Calculated properties

alpha-quartz SiO2, Pd-on-Si substitution (Pd_Si), net spin 0 μB at charge -2 and 1 μB at charge -3 by HSE (remark: an unsure charge correction; a lower state was found) → ΔQ in the one-dimensional configuration coordinate diagram (-2/-3) 11.83 amu^½ Å, maximum atomic displacement between charge states -2 and -3 1.20 angstrom
water-induced Si–Si bond scission in the SiH(OH)2-SiH3 cluster model of silicon in aqueous solution, 3 further explicit waters, in pure water, direct path with no adduct by ωB97M-V/SMD//B3LYP-D4 (remark: this method missed its lab check) → electronic energy of the reactant complex relative to the isolated reactants -41.0 kJ mol⁻¹, electronic energy of the first transition state relative to the separated reactants (Si-O forms, Si-Si breaks and H transfer) 42.1 kJ/mol, ΔEel(INT, bond cleaved, new group on the central atom) vs. separated reactants 24.4 kJ mol⁻¹, electronic energy of the second saddle point (2 H transferred) relative to the separated-reactant asymptote 33.1 kJ mol⁻¹, electronic energy of the product complex relative to the isolated reactants -147.3 kJ mol⁻¹
Si(001)/SiO2/HfO2 stack, O atom (bonded to 4 Hf at 2.11 to 2.33 Å; 1.9 Å into the amorphous HfO2 from the SiO2/HfO2 interface nearest the channel's upper face) in a stack by r2SCAN ΔSCF on HSE06 geometries (remark: atoms' shifts narrowly missed their lab check; one small model of the interface; includes this model's interface dipole) → O 1s core-level shift relative to the mean binding energy inside the amorphous SiO2 on the channel's top face -1.24 eV
amorphous-phase Al2O3, one N2 molecule, at one cell's lowest site, centred 1.64 Å from the nearest atom of the undisturbed glass, closest contact N to Al 2.45 Å by PBE0-D3(BJ) on r2SCAN+rVV10 geometries (remark: not checked against measurements; a learned potential made the glass; bonds of the glass change; for the intact gas, which may also react with the glass) → E(host + dissolved gas) − E(host) − E(free gas) 0.68 eV
SiF3CH3* → CH3* + SiF3* on Si-terminated RhSi(011) (MnP-type, b < a < c) by harmonic transition-state theory on optB88-vdW//rev-vdW-DF2 (remark: the same calculation in rev-vdW-DF2 missed its lab check on barriers) → base-10 logarithm of the forward reaction rate constant in s⁻¹ at 200 °C -5.4, base-10 logarithm of the forward reaction rate constant in s⁻¹ at 300 °C -2.4, base-10 logarithm of the forward reaction rate constant in s⁻¹ at 400 °C -0.3, base-10 logarithm of the per-site reverse rate constant in s⁻¹ at 300 °C and unit coverages -8.6, log10 of the fraction of gas-phase collisions with the surface that lead to reaction at 300 °C -14.5
outward migration of oxygen at Ta(110), 1.6 O atoms/nm², from its most stable site 2.15 to 4.3 Å deep to that up to 2.15 Å deep by r2SCAN+rVV10 + harmonic transition-state theory on rescaled rev-vdW-DF2 geometries and vibrations → decimal logarithm of the rate constant k in reciprocal seconds at 200 °C -3.4, decimal logarithm of the rate constant k in reciprocal seconds at 300 °C -0.6, decimal logarithm of the rate constant k in reciprocal seconds at 400 °C 1.4
beta-Si3N4, interstitial Be (Be_i), in the lowest form on its migration path by HSE (remark: a rival form or path lies close; not checked against measurements) → relaxation volume (charge state +2, electron reservoir at the VBM) 4.9 Å³, relaxation volume at charge +2, Fermi level at the bottom of the conduction band 9.3 Å³
electron-induced fragmentation of a free V(NH2) molecule into a singly charged vanadium cation, neutral NH2 and 2 outgoing electrons by ωB97M-V//ωB97X-D3(BJ) (remark: not checked against measurements) → 0 K thermochemical limit for the reaction 9.95 eV
atomic I on Cu(111) by RPBE//rev-vdW-DF2 (remark: the same calculation in rev-vdW-DF2 missed its lab check) → adsorption energy E_ads (negative = bound) -2.23 eV, formation energy relative to HI(g) and H2(g) -1.19 eV
amorphous 2:2:1 indium-gallium-zinc oxide, In atom (bonded to 5 O; 3.75 Å from the defect) at interstitial H (charge -1; as H on metal; nearest metals In at 1.8 Å, Ga at 2.7 Å, In at 2.9 Å, Ga at 3.3 Å and Ga at 3.7 Å) by LAK on r2SCAN geometries (remark: such values missed their lab check, which had only other elements; a learned potential made the glass; usually not the lowest form at this charge; includes a lasting rearrangement of the glass) → C_Q (e²qQ/h) of ¹¹⁵In 139 MHz
MoOBr⁻ + Cl dissociation channel of electron attachment to an isolated MoOClBr molecule by ωB97M-V//ωB97X-D3(BJ) (remark: not checked against measurements; a ground state's spin is unsure) → 0 K thermochemical limit for the reaction 2.86 eV
reaction Si(OH)(NH2)2(OSiH3) + H2O → Si(OH)2(NH2)2 + SiH3(OH) in aqueous solution, undissociated molecules at 1 mol/L in pure water, no explicit solvent by PBE0-D3(BJ)/SMD//B3LYP-D4 (remark: checked against only a few measurements) → free-energy change ΔG from reactants to products at 25 °C 7.1 kJ mol⁻¹
amorphous 5:1:6 indium-gallium-zinc oxide, O atom (bonded to 1 In and 3 Zn at 1.99 to 2.14 Å), defect-free, quenched sample 4 by HSE06 on r2SCAN geometries (remark: such values missed their lab check; a learned potential made the glass) → ¹⁷O quadrupole coupling C_Q (eQV_zz/h) 3.68 MHz
NiAl (Pm-3m, #221), Si_Ni at the (112) APB, with a shift of 1/2[11-1] by RPBE on r2SCAN geometries (remark: not checked against measurements; may be too low, as whole planes slid) → E_seg at the site nearest the fault plane, negative for binding -1.090 eV
clean tungsten (110) versus OH-terminated amorphous SiO2 (4.1 OH/nm²), initial uptake of tetrakis(ethylmethylamido)hafnium with no inhibitor, precursor at 10 Pa by transition-state theory on optB88-vdW//r2SCAN+rVV10 (no better than guessing on published processes) (remark: r2SCAN+rVV10 missed its lab check on sticking probabilities; first steps on ideal surfaces, not a film's selectivity; one patch of a glass that a learned potential made; the slab has a lower form; this approach missed its lab check on selectivity; uptake on SiO2 may be too high; uptake on W(110) may be too high) → lg of the substrate-to-substrate uptake rate ratio, W(110) divided by SiO2, T = 150 °C 0.0, lg of the substrate-to-substrate uptake rate ratio, W(110) divided by SiO2, T = 250 °C 0.0, lg of the substrate-to-substrate uptake rate ratio, W(110) divided by SiO2, T = 350 °C 0.0
bare W(110) vs. amorphous Si3N4 (4.3 nm⁻² NH2, 4.3 nm⁻² NH), initial uptake of (tert-butylimido)tris(dimethylamido)tantalum with no inhibitor, precursor at 10 Pa by transition-state theory on r2SCAN+rVV10 (no better than guessing on published processes) (remark: this method missed its lab check on sticking probabilities; first steps on ideal surfaces, not a film's selectivity; one patch of a glass that a learned potential made; the slab has a lower form; this approach missed its lab check on selectivity; uptake on W(110) may be too high) → lg of the substrate-to-substrate uptake rate ratio, W(110) divided by Si3N4, T = 150 °C 1.1, lg of the substrate-to-substrate uptake rate ratio, W(110) divided by Si3N4, T = 250 °C 2.5, lg of the substrate-to-substrate uptake rate ratio, W(110) divided by Si3N4, T = 350 °C 3.4
the reaction CO2* → CO* + O* on Al-terminated RuAl(100) by r2SCAN+rVV10//rev-vdW-DF2 (remark: not checked against measurements) → reaction energy relative to isolated adsorbed species, without coadsorbate interactions 0.71 eV
gaseous CH2=NH, name: methanimine by B2GP-PLYP-D3(BJ)//ωB97X-D3(BJ) → vertical ionization potential 10.68 eV, adiabatic IP 9.82 eV
amorphous In-Ga-O with In:Ga = 1:1, O atom (bonded to 2 In and 1 Ga; 3.41 Å from the defect) at an O vacancy (charge +2; the missing O was bonded to 1 In and 2 Ga; nearest metals Ga at 2.3 Å, Ga at 2.3 Å, Ga at 2.6 Å, Ga at 2.8 Å and In at 3.1 Å) by LAK on r2SCAN geometries (remark: such values missed their lab check; a learned potential made the glass) → ¹⁷O quadrupole coupling C_Q (eQV_zz/h) 5.52 MHz
the aqueous cleavage of the Y-O bond of YF2(H2O)-OY(OH)2(H2O) (a cluster model of Y2O3) by HF, 3 further explicit waters, etchant at 1 mol/L, a path on which the metal first binds the new group by r2SCAN-D4/SMD//B3LYP-D4 (remark: this method missed its lab check; the metal has fewer neighbors than in many solids, so may react far more easily than its film; the metal may hold too few waters; ωB97M-V's barriers on metals are below measured ones; forms with a further bridge, which can be much lower, were left out) → activation free energy at 25 °C (largest rise from the reactants or any earlier minimum) 39.3 kJ mol⁻¹, log₁₀(k_TST/s⁻¹) per bond (25 °C, [etchant] = 1 M) 5.9
gas-phase ion-pair formation e⁻ + GeMe(NH2) → GeMe⁺ + NH2⁻ + e⁻ by PBE0-D3(BJ)//ωB97X-D3(BJ) (remark: not checked against measurements) → 0 K thermochemical limit for the reaction 10.16 eV
Σ19 (532)[-111] symmetric tilt grain boundary in CsCl-type RhAl by r2SCAN + Landauer transport (remark: this method missed its lab check on pure metals' clean boundaries; may not be converged) → specific resistance 3.36 fΩ m², electron reflection coefficient R (mean) 58.9 %, Landauer G/A 0.1752 ×10¹⁵ S/m²
gas-phase reaction GeH3(NHMe) → GeH4 + HN=CH2 by transition-state theory on PBE0-D3(BJ) (remark: not checked against measurements) → log10 of the high-pressure-limit unimolecular rate constant k∞ in s⁻¹ at 200 °C -24.4, log10 of the high-pressure-limit unimolecular rate constant k∞ in s⁻¹ at 300 °C -17.9, log10 of the high-pressure-limit unimolecular rate constant k∞ in s⁻¹ at 400 °C -13.3
HfO2 on SiO2 (both amorphous), Si atom (bonded to 4 O at 1.59 to 1.63 Å; 3.3 Å from the defect's centre; 1.4 Å into the amorphous SiO2 from the interface) at Ti on Hf's site (charge -1; spin moment 1 μB; at the interface) in a stack by HSE06 ΔSCF (remark: atoms' shifts narrowly missed their lab check; one small model of the interface; the mean of any spin-split line; includes a wider rearrangement of the stack; the frozen core made Si's shifts 12% too large in test molecules) → core-level shift (CLS) of Si 2p from its mean binding energy inside the pristine (defect-free) amorphous SiO2 -0.44 eV